Simulation summary

We ran DFT-r2SCAN on Ga2Au3Mg2 in #12 and found that its Re(ε) at 633 nm is -2.9 and its ε_2 at 633 nm is 20.
We ran DFT-r2SCAN on Ga2CoFe4 in #166 and found that its Re(ε) at 633 nm is -3.7 and its ε_2 at 633 nm is 18.
We ran DFT-r2SCAN on Ca2Pt3Ga4Ge in P-4m2 and found that its Re(ε) at 633 nm is -11 and its ε_2 at 633 nm is 19.
We ran DFT-r2SCAN on InNi2Zr2 in #65 and found that its Re(ε) at 633 nm is 5.6 and its ε_2 at 633 nm is 19.
When Au2CuHf in #59 is calculated with DFT-r2SCAN, the Re(ε) at 633 nm is -0.29 and the ε_2 at 633 nm is 15.
When ZnIrRuNb in #216 is calculated with DFT-r2SCAN, the Re(ε) at 633 nm is 24 and the ε_2 at 633 nm is 29.
When GaPt2Sc in #63 is calculated with DFT-r2SCAN, the Re(ε) at 633 nm is 1.6 and the ε_2 at 633 nm is 19.
We ran DFT-r2SCAN on CuPd2Hf in #59 and found that its Re(ε) at 633 nm is 8.0 and its ε_2 at 633 nm is 17.
When Pd2Mg3La in #12 is calculated with DFT-r2SCAN, the Re(ε) at 633 nm is -12 and the ε_2 at 633 nm is 11.
When Y2Cu4InGe3 in P-4m2 is calculated with DFT-r2SCAN, the Re(ε) at 633 nm is 4.0 and the ε_2 at 633 nm is 19.
When PtIr4Ca2B4 in #69 is calculated with DFT-r2SCAN, the Re(ε) at 633 nm is 0.86 and the ε_2 at 633 nm is 23.
When Rh3Ir7 in C2/m is calculated with DFT-r2SCAN, the Re(ε) at 633 nm is -27 and the ε_2 at 633 nm is 39.
When Sc6CN2 in #12 is calculated with DFT-r2SCAN, the Re(ε) at 633 nm is 1.9 and the ε_2 at 633 nm is 8.5.
We ran DFT-r2SCAN on Pt5Ge2 in #15 and found that its Re(ε) at 633 nm is -3.4 and its ε_2 at 633 nm is 24.
When SnZr3N in #63 is calculated with DFT-r2SCAN, the Re(ε) at 633 nm is 1.1 and the ε_2 at 633 nm is 16.
When InZnNi6 in #123 is calculated with DFT-r2SCAN, the Re(ε) at 633 nm is -13 and the ε_2 at 633 nm is 21.